Within the study of a defect (r²SCAN+rVV10, against HSE06's band edges), Mg(i) in monoclinic Ba7Bi4O in C2/m, #12 is found to have a defect's formation energy in mid-gap, under the growth that favours it of 0.34 eV and an interstitial's formation energy in mid-gap, from its element of -0.32 eV.
A dilute Cu solute in HfTiC2 in R-3m was studied in r²SCAN, where its heat of solution of Cu equals 1.86 eV, its heat of solution of Cu at saturation equals 1.86 eV, its change of volume by one atom of Cu equals 9.6 Å³ and its excess of the heat at saturation over that from the element equals 0.00 eV.
a tetragonal Pd2Cu3(105) slab in P4/mmm, #123 was studied in r²SCAN, where its work function equals 4.92 eV.
rhombohedral La2SbI2 in R-3m, #166 was studied in r²SCAN+rVV10, where its exfoliation energy equals 12.78 meV/Å².
Within r²SCAN, monoclinic Fe3ZnB2 in C2/m, #12 is found to have an elongation of the equilibrium shape of 1.04, a flatness of the equilibrium shape of 1.18, a share of the equilibrium shape on its main form of face of 26 %, a mean surface energy of the equilibrium shape of 2.138 J/m² and a formation energy of a 5 nm particle of -0.003 eV per atom.
A (001) slab of orthorhombic barium metasilicate (BaSiO3) in P212121, #19 was studied in r²SCAN, where its surface energy equals 0.48 J/m².
Within r²SCAN+rVV10, tetragonal SrGdBi in I4/mmm, #139 is found to have an energy of formation of -0.91 eV per atom.
tetragonal Rh2Si in I4/mcm, #140 was studied in r²SCAN, where its volume equals 13.2 Å³ per atom.
Within r²SCAN, a chalcopyrite magnesium germanium phosphide(102) slab is found to have a surface energy of 0.84 J/m².
hexagonal BaRh3Ga2 in P6/mmm, #191 was studied in r²SCAN, where its net moment equals 0.00 μB per atom.
Within r²SCAN, trigonal Ti4O in P312, #149 is found to have a volume of 14.3 Å³ per atom.
Zn(Ga) in CuAu-ordered InGaSb2 was studied in the study of a defect (r²SCAN+rVV10, against HSE06's band edges), where its defect's formation energy in mid-gap, under the growth that favours it equals -0.04 eV.
Within r²SCAN+rVV10, cobalt chromite spinel is found to have an energy of formation of -2.17 eV per atom. In experiments on it, the formation enthalpy is -1438 kJ/mol, or -2.1296 eV/atom (298 K).
Within r²SCAN, with faces that a learned potential relaxed and DFT didn't, cubic BaFeO3 in Pm-3m is found to have a formation energy of a 5 nm particle, from slabs that a learned potential relaxed and DFT didn't of -2.121 eV per atom.
Within r²SCAN+D4, Ta7S12 in C2/m (remark: the magnetic order is undecided) is found to have a largest atomic moment of 0.45 μB, a magnetisation of 0.02 T, a size of the spin polarisation at Fermi level of 36 % and a lead of parallel spins over the best other order of 0.0 meV per magnetic atom.
Within r²SCAN, a monoclinic Ta6Nb3Ru(31-1) slab in P21/m, #11 is found to have a work function of 4.66 eV.